First-principles data

r2SCAN predicts that Y3P2Se (#71) has a R(450 nm) of 30 %, a R(550 nm) of 26 %, a R(633 nm) of 22 % and a R(650 nm) of 20 %.
r2SCAN gives NbMnP (#189) a Mn quadrupolar coupling magnitude of 6.51 MHz and a maximum manganese nuclear quadrupole resonance (NQR) frequency of 1.86 MHz.
r2SCAN gives NdCrOS2 (C2/m) a per-atom electron population of the occupied Nd(5d) states of 1.4, a mean energy of the filled neodymium 5d states measured from the valence band edge of -3.80 eV, a per-atom electron population of the occupied Cr(3d) states of 4.4, a mean energy of the filled chromium 3d states measured from the valence band edge of -2.49 eV, a per-atom electron population of the occupied O(2p) states of 4.9 and a mean energy of the filled oxygen 2p states measured from the valence band edge of -3.91 eV.
r2SCAN gives NiRhZn3 (#63) a nearest-neighbour Ni–Zn distance of 2.52 Å and a nearest-neighbour Rh–Zn distance of 2.52 Å.
r2SCAN shifted to the HSE06 gap + spin-orbit coupling predicts that BaAu2O2 (#141) has a refractive index n (λ → ∞) of 2.45, an electronic part of the relative permittivity (ε_el) of 5.99, a refractive index at a wavelength of 589 nm of 2.66, a double refraction at long wavelengths of 0.005, a refractive-index anisotropy at 589 nm of 0.033 and a photon energy hν at the 1 per micron onset of direct absorption of 2.36 eV.
r2SCAN gives Sc3CoPd (#69) an E_form of -0.42 eV per atom.
r2SCAN predicts that Ba4SrPa3O12 (#229) has an E_form of -3.46 eV per atom.
r2SCAN gives La2Ti3O9 (#176) (remark: elastically unstable) a stiffness matrix element C11 of 74.1 GPa, a stiffness matrix element C12 of 56.8 GPa, a stiffness matrix element C13 of 19.8 GPa, a stiffness matrix element C33 of 86.0 GPa and a stiffness matrix element C44 of -14.0 GPa.
r2SCAN gives Ti3Ir2Ga3 (P-62m) a density of states at the Fermi energy including spin-orbit interaction of 0.24 per eV per atom.
r2SCAN gives Ca2MgPt2 (#15) an imaginary part of the dielectric constant due to interband transitions at 0.5 eV of 49, an imaginary part of the dielectric constant due to interband transitions at 0.75 eV of 54, an imaginary part of the dielectric constant due to interband transitions at 1 eV of 29, an imaginary part of the dielectric constant due to interband transitions at 1.25 eV of 19, an imaginary part of the dielectric constant due to interband transitions at 1.5 eV of 17 and an imaginary part of the dielectric constant due to interband transitions at 2 eV of 14.
r2SCAN+U shifted to the HSE06 gap predicts that Rb2FeF5 (#62) has an index of refraction along a at a wavelength of 589 nm of 1.51, a refractive index for 589 nm light polarised parallel to the b-axis of 1.52 and a n_c(589 nm) of 1.51.
r2SCAN gives YMn2BC (Cm) a DOS at the Fermi level of 0.28 per eV per atom.
r2SCAN gives CaZn2In (#225) an unscreened Drude plasma frequency ħω_p of 6.83 eV, a lowest plasmon excitation energy of 12.22 eV, a negative of the ratio of the real to the imaginary part of the permittivity at 633 nm of 1.3, a solar absorptance α_s (opaque) of 27 %, a VLT (10 nm film) of 23 % and an average interband contribution to Im(ε) in the 800–2500 nm range of 34.
r2SCAN+rVV10 predicts that Pb2O(OH)I (#12) has a main component V_zz of the EFG tensor at H of 3.99 ×10²¹ V/m², an electric field gradient asymmetry η at the hydrogen nucleus of 0.01, a H quadrupolar coupling magnitude of 0.276 MHz, a maximum hydrogen nuclear quadrupole resonance (NQR) frequency of 0.207 MHz, a main component V_zz of the EFG tensor at I of 20.3 ×10²¹ V/m² and an electric field gradient asymmetry η at the iodine nucleus of 0.89.
r2SCAN+rVV10 predicts that Ca2PBr (R-3m) has an atomic volume of 26.7 Å3/atom.
r2SCAN gives La2Pd3ZnGe4 (#115) an atomic volume of 19.5 Å3/atom.
HSE06 gives K3LaGe2O7 (#194) a calculated bandgap energy of 4.83 eV.
r2SCAN+U predicts that Co3OF5 (P-1) has a CBM effective mass of 11.00 m_0.
r2SCAN predicts that Y7AuS5 (#63) has a ρλ along the worst axis of 34.7 ×10⁻¹⁶ Ω m².
r2SCAN gives Y5Zn2Ga (#140) a number of interstitial electrons per formula unit of 0.05.
r2SCAN predicts that CaIrGa3Al (Pmma) has an atomic volume of 18.4 Å3/atom.
r2SCAN predicts that WMo2 (#69) has a ρλ along the worst axis of 8.56 ×10⁻¹⁶ Ω m².
r2SCAN predicts that Zr2MoIn (#123) has an atomic volume of 20.4 Å3/atom.
r2SCAN+rVV10 predicts that K2PtAs2 (#63) has a m_h* (∥ c) of 0.16 m_0, a hole effective mass along b of 12 m_0 and a hole eff. mass (a direction) of 16 m_0.